Calculated properties

Within a mean-field microkinetic model on RPBE//rev-vdW-DF2 (worse than guessing on published processes), thermal ALD of MoSi2 on Si-terminated tetragonal MoSi2(112) using MoF6, Si2Cl6 and H2 in sequence (doses: 10 Pa for 2 s then 100 Pa for 10 s then 100 Pa for 10 s, with 5 s purges) (remark: this model missed its lab check; saturation is unsure, as dense layers rebuild the surface; no growth of MoSi2; that may be false, as this functional puts deposition too far uphill) is found to have a net Mo growth per cycle (200 °C) of 0.00 atoms/nm² and a net Si growth per cycle (200 °C) of 0.00 atoms/nm².